First-principles data

[RPBE on rescaled rev-vdW-DF2 geometries] O substituting for one Co atom at a depth of 2.1 Å in Al/Co-terminated CoAl(110), O relaxes off the site (remark: the same calculation in rev-vdW-DF2 missed its lab check on pure metals; metastable, as the impurity lies over 1 eV lower away from the site): substitution energy E_sub with μ_O = E(H2O) − E(H2) in the gas phase and μ_Co from FM bulk Co = 1.81 eV, impurity segregation energy, E(this site) − E(same site type 4.1 Å deep) = -0.36 eV
[r2SCAN+rVV10] single Rh atom on freestanding 1H-MoSe2 monolayer with one Se vacancy in the top Se layer, where it lands from above: Bader charge on the Rh atom = -0.19 e, μ_Rh (Hirshfeld) = 0.81 Bohr magnetons, total spin magnetic moment = 1 Bohr magnetons, minimum Rh–Mo distance = 2.53 Å